Simulation summary

Ca5PdAg4 [P4/mmm] was studied in OFR2 (remark: doubtful: it includes the strain energy of another functional's geometry), where its ΔH$_{f}$ equals -0.32 eV per atom. Within DFT-LDA, C12H14N4O6Zn [P-1] (at 0.5 GPa) (remark: doubtful) is found to have a hole effective mass m$_{h}$* harmonically averaged over directions of 2.621 m_e.